When orthorhombic Au1 S1 Se2 Sr1 Y1 (Cmcm) is calculated with DFT-r2SCAN, the field gradient Vzz (Au) is 6.11 ×10²¹ V/m², the field gradient's asymmetry (Au) is 0.93, the quadrupole coupling size (Au) is 80.8 MHz and the highest NQR line (Au) is 45.9 MHz. When BiCuO2 (P21/m) is calculated with r2SCAN+rVV10, the rms displacement at 298 K (Bi, a) is 0.091 Å, the rms displacement at 298 K (Bi, b) is 0.084 Å, the rms displacement at 298 K (Bi, c) is 0.095 Å, the rms displacement at 298 K (Cu, a) is 0.087 Å, the rms displacement at 298 K (Cu, b) is 0.116 Å and the rms displacement at 298 K (Cu, c) is 0.105 Å. When monoclinic C2 O6 Ti1 (P2₁/c) is calculated with DFT-r2SCAN, the hole polaron mass is 6.5 m_e. When conduction electrons in monoclinic Ag1 As1 Sn1 Te3 (P2₁/m) is calculated with HSE06 + spin-orbit coupling, the Seebeck coefficient at 900 K (doping 1e+18 per cm³) is -127 μV/K. When F on Bi's site in Ca5Bi3F (I4/mcm) (site 8h at 0.34 0.84 0) is calculated with r2SCAN+rVV10 with HSE06 band edges (remark: further charges may be stable), the transition level above valence band (+2/0) is 0.28 eV and the transition level below conduction band (+2/0) is 0.14 eV. We ran r2SCAN+U on YNi4Au3O12 (Im-3) and found that its bulk over shear modulus is 2.63. When triclinic Br6 Cu1 I2 K1 (P-1) is calculated with r2SCAN+rVV10 shifted to the HSE06 gap, the direct absorption at 589 nm is 11 per μm. When Pd9Pt2Bi (P4/mmm) is calculated with DFT-r2SCAN, the field gradient Vzz (Pt) is -2.42 ×10²¹ V/m² and the field gradient's asymmetry (Pt) is 0.00. When a native O interstitial (Oᵢ) in rhombohedral Ge1 I6 K2 O18 (R-3) (μ_i fixed by the host's decomposition phases) is calculated with r2SCAN with HSE06 band edges, the formation energy with Fermi level at valence band top (charge +3) is -1.39 eV, the formation energy with Fermi level at valence band top (charge +2) is -0.84 eV and the formation energy with Fermi level at valence band top (charge +1) is 0.31 eV. We ran r2SCAN+rVV10 shifted to the HSE06 gap on tetragonal Cl3 O1 Os1 (P4₂/mnm) and found that its refractive index at 589 nm is 5.75. When tetragonal Pd2 Pt1 V1 (I4/mmm) is calculated with r2SCAN + spin-orbit coupling, the orbital moments (spins along [1 −1 0], V) is 0.022 μB. When the 193Ir Mössbauer spectrum of IrCu2Al4 (Cmmm) is calculated with DFT-r2SCAN, the quadrupole splitting (Ir) is 1.24 mm/s, the field gradient Vzz (Ir) is 7.88 ×10²¹ V/m² and the field gradient's asymmetry (Ir) is 0.37. When a native F interstitial (Fᵢ) in triclinic Ca1 F6 Sn2 (P-1) (defect formation energy minimized over growth conditions) is calculated with r2SCAN+rVV10 with HSE06 band edges, the formation energy with Fermi level at valence band top (charge +1) is -1.07 eV. We ran r2SCAN+rVV10 on Sr2IrP (P21/m) and found that its field gradient Vzz (Ir) is -53.0 ×10²¹ V/m², its field gradient's asymmetry (Ir) is 0.10, its quadrupole coupling size (Ir) is 1047 MHz and its highest NQR line (Ir) is 524 MHz. When tetragonal Be4 Cd1 Te5 (I-4m2) is calculated with r2SCAN + spin-orbit coupling, the undoped Seebeck coefficient (a, 900 K) is -108 μV/K. We ran DFT-r2SCAN on orthorhombic Ba3 O5 Pu2 S2 (Cmcm) and found that its net moment is 0.67 μB/atom. When rhombohedral Ba3 Te1 (R-3m) is calculated with r2SCAN+rVV10, the field gradient Vzz (Te) is 3.97 ×10²¹ V/m² and the field gradient's asymmetry (Te) is 0.03. We ran DFT-r2SCAN on the Mössbauer signal from 197Au nuclei in tetragonal Au1 Cu3 Sn4 Sr2 (P-4m2) and found that its quadrupole splitting (Au) is -0.31 mm/s, its field gradient Vzz (Au) is -2.88 ×10²¹ V/m² and its field gradient's asymmetry (Au) is 0.00. We ran DFT-r2SCAN on PdPt2Cu2 (Cmmm) and found that its field gradient Vzz (Pd) is 0.76 ×10²¹ V/m², its field gradient Vzz (Pt) is 4.50 ×10²¹ V/m² and its field gradient's asymmetry (Pt) is 0.13. We ran r2SCAN with HSE06 band edges on a Cu interstitial (Cuᵢ) in orthorhombic Ag2 O3 (Fdd2) (μ_i fixed by the host's decomposition phases) and found that its formation energy with Fermi level at valence band top (charge +3) is -0.84 eV, its formation energy with Fermi level at valence band top (charge +2) is -1.33 eV and its formation energy with Fermi level at valence band top (charge +1) is -0.08 eV. We ran DFT-r2SCAN on spinel Cu₂GeO₄ (I4₁/amd) and found that its rms displacement at 298 K (Cu, c) is 0.102 Å, its rms displacement at 298 K (Cu, perpendicular to c) is 0.065 Å, its rms displacement at 298 K (Ge, c) is 0.081 Å, its rms displacement at 298 K (Ge, perpendicular to c) is 0.059 Å, its rms displacement at 298 K (O, c) is 0.106 Å and its rms displacement at 298 K (O, perpendicular to c) is 0.072 Å. When monoclinic Au1 Br6 Pu1 (C2/m) is calculated with r2SCAN+rVV10 shifted to the HSE06 gap, the onset of direct absorption at 10 per μm is 2.31 eV. We ran DFT-r2SCAN on tetragonal Ge4 Ir1 Pd3 Sc2 (P-4m2) and found that its quadrupole coupling size (Ir) is 117 MHz and its highest NQR line (Ir) is 58.6 MHz. When an a-BaO/InP gate stack is calculated with DFT-r2SCAN (remark: a learned potential made the glass; this method failed its lab check), the insulator density is 5.281 g/cm³ and the insulator's optical permittivity is 3.736. We ran r2SCAN+rVV10 on monolayer PtS2 on Sb(01-12) and found that its spacing is 3.088 Å. We ran DFT-r2SCAN on the 193Ir Mössbauer spectrum of Ni5Ir (C2/m) and found that its quadrupole splitting (Ir) is -0.37 mm/s, its field gradient Vzz (Ir) is -2.39 ×10²¹ V/m² and its field gradient's asymmetry (Ir) is 0.10. We ran DFT-r2SCAN on orthorhombic Ag1 Ba1 Pt1 Sr1 (Amm2) and found that its field gradient Vzz (Pt) is -13.3 ×10²¹ V/m² and its field gradient's asymmetry (Pt) is 0.24. We ran DFT-r2SCAN on tetragonal Ni1 Os1 Sb2 Ti2 (I-42d) and found that its field gradient Vzz (Os) is 1.52 ×10²¹ V/m², its field gradient's asymmetry (Os) is 0.00, its quadrupole coupling size (Os) is 31.6 MHz and its highest NQR line (Os) is 15.8 MHz. We ran DFT-r2SCAN on tetragonal Ge2 La2 Sc1 (P4/mbm) and found that its Curie temperature is 46 K, its mean field temperature is 56 K and its Curie Weiss temperature is 56 K. When the Mössbauer signal from 197Au nuclei in orthorhombic Au1 Ba2 Ga3 (Fmmm) is calculated with DFT-r2SCAN, the quadrupole splitting (Au) is 5.03 mm/s, the field gradient Vzz (Au) is 47.4 ×10²¹ V/m² and the field gradient's asymmetry (Au) is 0.05. When orthorhombic Ga1 Ge2 Ir1 (Cmcm) is calculated with DFT-r2SCAN, the field gradient Vzz (Ir) is 4.51 ×10²¹ V/m², the field gradient's asymmetry (Ir) is 0.23, the quadrupole coupling size (Ir) is 89.0 MHz and the highest NQR line (Ir) is 44.9 MHz. When the Mössbauer signal from 197Au nuclei in monoclinic Al2 Au1 Cu8 (C2/m) is calculated with DFT-r2SCAN, the quadrupole splitting (Au) is 0.51 mm/s, the field gradient Vzz (Au) is 4.21 ×10²¹ V/m² and the field gradient's asymmetry (Au) is 0.92.